Computed values

crystal, symmetry, case, method, result
2H-TaS2, P63/mmc, +1.5% uniaxial strain along [11-20], r2SCAN+D3(BJ)-ATM, electronic density of states near the Fermi level (within about 0.2 eV) 0.772 states/eV per atom; energy difference ΔE with respect to the unstrained lattice 2.429 meV per atom; uniaxial stress (tension positive) 2.641 GPa
Cu1 Sr2 Zn1, No. 160, -, hybrid DFT (HSE06), electronic density of states near the Fermi level (within about 0.2 eV) 0.581 states/eV per atom; average band velocity magnitude at E_F 6.011 10⁵ m/s
C1 Mo1 Ti1, No. 8, -, LAK, electronic density of states near the Fermi level (within about 0.2 eV) 0.418 states/eV per atom
Cu1 O1 Sc2, No. 160, "+3% biaxial strain in the (0001) plane, other dimensions held", r2SCAN+rVV10, electronic density of states near the Fermi level (within about 0.2 eV) 0.674 states/eV per atom; average band velocity magnitude at E_F 2.315 10⁵ m/s; energy difference ΔE with respect to the unstrained lattice 20.76 meV per atom; ⟨σ_∥⟩ (tension positive) 7.162 GPa